DFT results

NbTi$_5$Sb$_2$ [P$\bar{4}$m2, #115]; r²SCAN; site moments (Nb) -0.10 μB; site moments (Sb) -0.04 μB
AlNiPt$_2$ [Cmmm, #65]; r²SCAN; site moments (Pt) 0.11 μB; site moments (Ni) 0.72 μB
Ni$_{10}$MgSc [Pmmm, #47]; r²SCAN; site moments (Sc) -0.12 μB
VP$_2$O$_7$ [P2$_1$/c, #14]; r²SCAN+U; site moments (V) 0.81 μB
cubic Laves phase Fe$_2$Hf; r²SCAN; site moments (Hf) -0.57 μB; site moments (Fe) 2.46 μB
ScZr4Co5 [P4/mmm]; r²SCAN; site moments (Sc) -0.29 μB
Cu$_3$Fe [P$\bar{6}$m2, #187]; r²SCAN; site moments (Fe) 2.92 μB
Pt$_4$PdFe [P4/mmm, #123]; r²SCAN; site moments (Fe) 3.35 μB; site moments (Pd) 0.26 μB
PtMn$_3$Te$_8$ [R$\bar{3}$m, #166]; r²SCAN+rVV10; site moments (Mn) 3.63 μB
Lu$_3$GdS$_6$ [P2$_1$/m, #11]; r²SCAN; site moments (Gd) 6.99 μB
EuSbO2Cl [Cmcm]; r²SCAN; site moments (Eu) 6.76 μB
Np$_2$NiBaS$_4$ [Cmcm, #63]; r²SCAN; site moments (Ni) -0.15 μB; site moments (Np) 3.59 μB
PaCe$_2$Tl$_2$S$_6$ [C2/m, #12]; r²SCAN+rVV10; site moments (Ce) 1.00 μB; site moments (Pa) 0.87 μB
Au$_2$PdMn [I$\bar{4}$m2, #119]; r²SCAN; site moments (Mn) 4.28 μB; site moments (Pd) 0.13 μB
KTlUI6 [P-31c]; r²SCAN+U; site moments (U) 2.06 μB
PaHgF$_6$ [Fm$\bar{3}$m, #225]; r²SCAN; site moments (Hg) 0.34 μB; site moments (Pa) 0.05 μB
Pt$_2$Ni$_5$Co$_2$ [C2/m, #12]; r²SCAN; site moments (Co) 2.10 μB; site moments (Pt) 0.33 μB
Co$_4$HfSi$_2$ [P4$_2$/mnm, #136]; r²SCAN; site moments (Co) 1.47 μB
RuMnNa$_2$O$_6$ [P2$_1$/c, #14]; r²SCAN+U; site moments (Mn) 2.46 μB; site moments (Ru) -0.96 μB
cubic antiperovskite InMn$_3$N; r²SCAN; site moments (In) -0.07 μB
C$_6$H$_{12}$MnO$_{14}$P$_2$ [P$\bar{1}$, #2]; r²SCAN+U+rVV10; site moments (Mn) 4.23 μB
Cu$_2$Ti$_3$VP$_6$O$_{24}$ [P1, #1]; r²SCAN+U; site moments (V) 1.43 μB
CeLa$_3$Na$_4$Se$_8$ [R$\bar{3}$m, #166]; r²SCAN+rVV10; site moments (Ce) 1.01 μB
ReCrCa$_2$O$_6$ [P2$_1$/c, #14]; r²SCAN+U; site moments (Cr) 2.29 μB; site moments (Re) -0.84 μB